| crystal | space group | functional | C44 [GPa] | C55 [GPa] | C66 [GPa] |
|---|---|---|---|---|---|
| orthorhombic NPdY3 | Cmcm, #63 | DFT-r2SCAN | 1.7 | 54.7 | 37.9 |